First-principles data

compound & space group & system & method & result \\
\hline
ordered Sn0.5Ge0.25Si0.25 & C2/m & under biaxial strain of +1.5% in the (100) plane & GFN1-xTB (tight binding) & energy relative to the unstrained cell 4.380 meV/atom; mean in-plane stress, positive in tension 1.762 GPa \\
HgZnTe2 & R3m & +1.2% biaxial strain in the (0001) plane & PET-MAD-S 1.6 (machine-learned potential) & volume 32 Å³ per atom \\